Simulation summary

crystal & symmetry & system & theory & remark & ionization potential (IP) [eV] \\
\hline
W3MoS7Se & Pm & sheet, 1 layer & r2SCAN+rVV10 & doubtful & 5.81 \\